Computed values

a metal–ferroelectric–metal stack (P4mm PbZr$_{0.5}$Ti$_{0.5}$O$_3$ (001) film, TiC (001) electrodes, short-circuited) (16 cation planes thick, ending in (Zr,Ti)O2 below and PbO above, ordered alloy, rock-salt TiC strained to fit the film, abrupt single-domain model, polarized away from the top interface, at the interface that the polarization points toward) was studied in r2SCAN+rVV10 (remark: not checked against measurements; the electrode is strained by up to 7.7%), where its areal number density of film Ti to electrode C contacts equals 3.1 per nm², its minimum Ti(film)–C(electrode) interatomic distance d$_{min}$ equals 2.00 angstrom, its avg. contact length, film Ti to electrode C equals 2.00 angstrom, its areal number density of film Zr to electrode C contacts equals 3.1 per nm², its minimum Zr(film)–C(electrode) interatomic distance d$_{min}$ equals 2.18 angstrom and its avg. contact length, film Zr to electrode C equals 2.18 angstrom. Within optB88-vdW//rev-vdW-DF2, AlH on η2-CuAl(001), Al/Cu termination, axes chosen so that b < c < a (remark: the same calculation in rev-vdW-DF2 missed its lab check) is found to have a formation energy using bulk aluminum and the gas-phase H$_2$ molecule as references of -0.37 eV. Within r2SCAN on r2SCAN+rVV10 geometries, a Cl atom (bonded to Ge; accepting an H bond from O; one of 3 alike) of intact adsorbed GeCl4 on hydroxylated (-111) surface of monoclinic HfO$_2$ with 2.3 terminal and 2.3 bridging OH groups per nm² (adsorption density 0.76 nm⁻²) (remark: at best metastable, as a reacted form is lower) is found to have an initial-state Bader charge of Cl (no core hole) of -0.60 e, a Bader charge on core-ionised Cl, counting the hole's positive charge of 0.06 e, a ΔN$_{Bader}$ of the adsorbate (core-hole state minus ground state, overestimates charge transfer) of 0.20 and a spread of the Cl 2p3/2 initial-state shifts across like atoms (highest minus lowest) of 0.41 eV. An O atom (bonded to 2 In and 1 Zn at 1.90 to 2.12 Å) in amorphous In-Ga-Zn oxide (In:Ga:Zn = 10:1:1) (defect-free, quenched sample 7) was studied in HSE06 on r2SCAN geometries (remark: such values missed their lab check; a learned potential made the glass), where its NQCC C_Q for ¹⁷O equals 4.47 MHz. A complex of Cl substituting for O and Al substituting for Zr in baddeleyite (ZrO$_2$) (charge -1, spin 1/2, on the O site with 3 Zr at a mean 2.09 Å, about C1 symmetry, nucleus: Cl with 1 Al at 2.33 Å and 2 Zr at 2.52 to 2.53 Å, part of the defect, 2.52 Å from the atom with the most spin) was studied in PBEsol on HSE06 geometries, where its C$_Q$(³⁵Cl) equals -15.8 MHz and its N↑ − N↓ in the atom's Voronoi cell equals 0.009 electrons. Within PBEsol on HSE06 geometries, an O vacancy (charge 0; 0.9 Å into the amorphous SiO2 from the interface; nearest its centre are Si at 1.4 Å, Si at 1.4 Å and O at 2.4 Å) in a stack of SiO$_2$/Si(110) stack (remark: atoms' shifts narrowly missed their lab check; one small model of the interface) is found to have an initial-state Si 2p BE shift due to the defect for the atom with the lower of 2 distinct values 1.4 Å from its center of -0.24 eV, an initial-state Si 2p BE shift due to the defect for the atom with the higher of 2 distinct values 1.4 Å from its center of 0.21 eV, an O 1s ΔBE due to the defect (initial state, single atom, r = 2.4 Å from the defect centre) of 0.13 eV, an O 1s ΔBE due to the defect (initial state, single atom, r = 2.5 Å from the defect centre) of 0.13 eV, an O 1s ΔBE due to the defect (initial state, single atom, r = 2.6 Å from the defect centre) of 0.07 eV and a Si 2p ΔBE due to the defect (initial state, single atom, r = 3.2 Å from the defect centre) of 0.19 eV. an O vacancy with added NH near the interface of amorphous La2O3 on amorphous SiO2 (1.8 Å into the amorphous La2O3 from interface 1) was studied in hybrid DFT (HSE06) (remark: one site in one model; the passivant doesn't stay bonded at the defect), where its spin-only total magnetic moment of the supercell, charge state +2 equals 0.00 μB. An O atom (bonded to 3 In and 1 Ga; 3.45 Å from the defect) at interstitial H (charge +1; as a hydroxyl; nearest metals In at 2.5 Å, In at 2.5 Å, In at 2.7 Å, Zn at 3.0 Å and In at 3.3 Å) in In-Ga-Zn oxide (amorphous, 2:1:2 metal atomic ratio) was studied in HSE06 on r2SCAN geometries (remark: such values missed their lab check; a learned potential made the glass), where its NQCC C_Q for ¹⁷O equals 1.36 MHz. the reaction Rh(Me-amd)(CO)2* + O* → Rh(CO)2* + CH3NC(CH3)(O)NCH3* on Rh(111) precovered with 10.2 O per nm² (1.57 nm² cell, Me-amd: N,N'-dimethylacetamidinate) was studied in r2SCAN+rVV10//rev-vdW-DF2 (remark: the same calculation in rev-vdW-DF2 missed its lab check on clean surfaces' barriers; the barrier may be too high, as the path starts above the reactants' lowest state; DFT didn't follow the whole path; the slab's lower magnetic state isn't used; the clean surface's cell may differ in width; the clean surface's value is doubtful), where its ΔΔE_TS (covered − clean, each vs. gas phase) equals 5.59 eV. Within PBEsol (partly with r2SCAN force constants) + T-matrix and Boltzmann transport, Au substituting for Al in wurtzite AlN (charge state 0, 2 unpaired spins, defect concentration 1e20 cm⁻³) (remark: the same calculation in r2SCAN missed its lab check; leaves out scattering by the defect's spin or reorientation; rough, as its electronic state depends on the k-points; sensitive to a small gap between the defect's levels) is found to have a lattice thermal conductivity perpendicular to the c axis at room temperature of 75.5 W/m·K and a phonon thermal conductivity parallel to the c-axis at room temperature of 88.2 W/m·K. Tc substituting for Ti in rutile (TiO$_2$) (charge +2, spin 1/2, about C2 symmetry, nucleus: Ti with 6 O at 1.87 to 2.04 Å, 3.04 Å from the atom with the most spin, mean of 2 alike) was studied in DD-PBE0 on HSE06 geometries (remark: not checked against measurements), where its quadrupole coupling constant eQV_zz/h for titanium-47 equals -16.1 MHz. the formation of PtH(CH$_3$)$_2$(PH$_2$) from Pt(CH$_3$)$_2$ and PH$_3$ by gas-phase oxidative addition was studied in ωB97X-D3(BJ) (remark: a species has a lower, rearranged form; a species is a high-lying triplet, not what would really form), where its internuclear distance R(P-H) of the ruptured bond in the reaction product equals 2.83 angstrom, its BO_Mayer(P–H) of the broken bond in the product equals 0.00, its product Pt-P bond length (bond formed by the reaction) equals 2.28 angstrom, its Mayer bond order between the newly bonded Pt and P atoms in the product equals 0.99, its product Pt-H bond length (bond formed by the reaction) equals 1.59 angstrom and its Mayer bond order between the newly bonded Pt and H atoms in the product equals 0.89. Within G0W0@ωB97X-D3(BJ)//ωB97X-D3(BJ), gaseous Ni(EtCp)F (name: (ethylcyclopentadienyl)fluoronickel) (remark: not checked against measurements) is found to have an electron binding energy of occupied level 1, numbered downward from the highest with degenerate levels taken together of 8.5 eV, an electron binding energy of occupied level 2, numbered downward from the highest with degenerate levels taken together of 8.8 eV, an electron binding energy of occupied level 3, numbered downward from the highest with degenerate levels taken together of 9.5 eV, an electron binding energy of occupied level 4, numbered downward from the highest with degenerate levels taken together of 9.8 eV, an electron binding energy of occupied level 5, numbered downward from the highest with degenerate levels taken together of 10.1 eV and an electron binding energy of occupied level 6, numbered downward from the highest with degenerate levels taken together of 10.2 eV. The etch step H(g) → H (on the site's neighbour Si), with none of the surface's bonds parted (the first reaction of H• near the Ge-Si back bond of (*Si)GeH2(OH)) on hydrogen-terminated silicon (111) with one Si-H bond per top-layer atom (simulation box with 1.15 nm² in-plane area) was studied in r2SCAN+rVV10 (remark: its k-points omit Γ, so the gap may be too wide), where its vacuum-referenced highest occupied eigenvalue of the slab prior to the step equals -5.33 eV and its vacuum-aligned LUMO level of the starting slab equals -3.90 eV. Within binary-encounter-Bethe (BEB) theory on G0W0 levels//ωB97X-D3(BJ), gaseous [CuF]2 (name: copper monofluoride dimer) (remark: not checked against measurements) is found to have a total cross section for ionization by electron impact at 70 eV of 9.75 Å², a total cross section for ionization by electron impact at 100 eV of 10.5 Å², a total cross section for ionization by electron impact at 200 eV of 10.2 Å², a total cross section for ionization by electron impact at 500 eV of 7.46 Å² and a total cross section for ionization by electron impact at 1000 eV of 5.01 Å². Co at the coherent Cu(111)–2 ML h-BN interface (one solute per 0.66 nm² of interface, lattice-matched at 1:1 surface cells with a 0° twist, mismatch strain of 0.7% and 0.7% taken up by BN) was studied in rev-vdW-DF2 (remark: the same calculation in r2SCAN missed its lab check; an idealized interface, with no sites tried inside the BN; includes a transfer of charge that parted faces wouldn't have), where its change in Griffith work of interfacial separation per solute atom (Rice-Wang, negative if embrittling), solute on the BN fracture surface equals 3.82 eV.